First-principles data

crystal & case & method & remark & result \\
\hline
gaseous GeCl2(SMe2) & name: dichloro(dimethyl sulfide)germanium & binary-encounter-Bethe (BEB) theory on Hartree-Fock orbitals with an ωB97M-V threshold & this method missed its lab check & peak total electron-impact ionization cross section 18.8 Å² \\
gaseous TaI3 & name: tantalum triiodide & binary-encounter-Bethe (BEB) theory on G0W0 levels//ωB97X-D3(BJ) & not checked against measurements; a ground state's spin is unsure & peak total electron-impact ionization cross section 22.2 Å²; electron energy at the peak of the ionization cross section 54 eV \\
gaseous BMe(PH3) & name: methyl(phosphine)boron & binary-encounter-Bethe (BEB) theory on G0W0 levels//ωB97X-D3(BJ) & this method missed its lab check; a ground state's spin is unsure & peak total electron-impact ionization cross section 11.3 Å² \\
gaseous NiCl2(tmeda) & name: dichloro(tetramethylethylenediamine)nickel & binary-encounter-Bethe (BEB) theory on Hartree-Fock orbitals with an ωB97M-V threshold & not checked against measurements & peak total electron-impact ionization cross section 27.9 Å²; electron energy at the peak of the ionization cross section 79 eV \\